Simulation summary

[hybrid DFT (HSE06)] BaMgF4 (Cmcm), (010) surface, 21.6 Å film: mean nearest-neighbour distance = 2.077 angstrom, film thickness t from the outermost nuclear positions = 19.66 angstrom, separation of the closest pair of atoms = 1.922 angstrom
[DFT (r2SCAN)] Al5Ni2Co3 (P4/mmm, No. 123), (110) face, 8.0 Å slab: mean nearest-neighbour distance = 2.412 angstrom, film thickness t from the outermost nuclear positions = 6.171 angstrom, separation of the closest pair of atoms = 2.361 angstrom
[DFT (r2SCAN)] CaNi2P4 (Fddd), (010) surface, 4.6 Å film: mean nearest-neighbour distance = 2.234 angstrom, film thickness t from the outermost nuclear positions = 3.686 angstrom, separation of the closest pair of atoms = 2.112 angstrom
[hybrid DFT (HSE06)] Cd3Zn2SSe4 (R3m), (11-20) surface, 8.3 Å film: mean nearest-neighbour distance = 2.479 angstrom, film thickness t from the outermost nuclear positions = 7.029 angstrom, separation of the closest pair of atoms = 2.396 angstrom
[DFT (r2SCAN)] MoW6 (I4/mmm, No. 139), (100) face, 4.7 Å slab: mean nearest-neighbour distance = 2.576 angstrom, film thickness t from the outermost nuclear positions = 3.079 angstrom, separation of the closest pair of atoms = 2.334 angstrom
[DFT (r2SCAN)] Zr8Sc (I4/mmm, No. 139), (001) face, 8.8 Å slab: mean nearest-neighbour distance = 3.046 angstrom, film thickness t from the outermost nuclear positions = 6.904 angstrom, separation of the closest pair of atoms = 3.029 angstrom
[DFT (r2SCAN)] Cu3TiO4 (Cm, No. 8), (010) face, 5.9 Å slab: mean nearest-neighbour distance = 1.817 angstrom, film thickness t from the outermost nuclear positions = 5.102 angstrom, separation of the closest pair of atoms = 1.749 angstrom
[hybrid DFT (HSE06)] Ga3AlPAs3 (P3m1), (11-20) surface, 4.0 Å film: mean nearest-neighbour distance = 2.358 angstrom, film thickness t from the outermost nuclear positions = 2.479 angstrom, separation of the closest pair of atoms = 2.291 angstrom
[hybrid DFT (HSE06)] Zn5SSe2Te2 (Cm, No. 8), (010) face, 6.1 Å slab: mean nearest-neighbour distance = 2.413 angstrom, film thickness t from the outermost nuclear positions = 4.700 angstrom, separation of the closest pair of atoms = 2.279 angstrom
[DFT (r2SCAN)] CuNi2 (C2/c, No. 15), (001) face, 8.1 Å slab: mean nearest-neighbour distance = 2.425 angstrom, film thickness t from the outermost nuclear positions = 6.193 angstrom, separation of the closest pair of atoms = 2.396 angstrom
[DFT (r2SCAN)] Pd2NiF8 (C2/m), (100) surface, 8.9 Å film (remark: not the ground state): mean nearest-neighbour distance = 1.923 angstrom, film thickness t from the outermost nuclear positions = 6.892 angstrom, separation of the closest pair of atoms = 1.733 angstrom
[DFT (r2SCAN)] SnIrY (Pnma, No. 62), (001) face, 8.0 Å slab: mean nearest-neighbour distance = 2.720 angstrom, film thickness t from the outermost nuclear positions = 6.539 angstrom, separation of the closest pair of atoms = 2.668 angstrom
[DFT (r2SCAN)] Zr2AuGe2 (P4/mbm), (100) surface, 6.8 Å film: mean nearest-neighbour distance = 2.628 angstrom, film thickness t from the outermost nuclear positions = 5.484 angstrom, separation of the closest pair of atoms = 2.504 angstrom
[DFT (r2SCAN)] Ag2Al7 (P-31m), (11-20) surface, 5.1 Å film: mean nearest-neighbour distance = 2.591 angstrom, film thickness t from the outermost nuclear positions = 3.628 angstrom, separation of the closest pair of atoms = 2.554 angstrom
[DFT (r2SCAN)] Nb3Ti (Fm-3m, No. 225), (110) face, 13.8 Å slab: mean nearest-neighbour distance = 2.760 angstrom, film thickness t from the outermost nuclear positions = 11.51 angstrom, separation of the closest pair of atoms = 2.686 angstrom
[DFT-PBEsol] ZrLu2O5, (001)-oriented slab, slab thickness of about 11 Å, indexed in the ordered cell, Lu atoms nearest the surface replaced with Sc: mean nearest-neighbour distance = 2.032 angstrom, thickness excluding van der Waals radii = 8.711 angstrom, first-neighbor distance from a substitutional site to the film's host atoms = 1.885 angstrom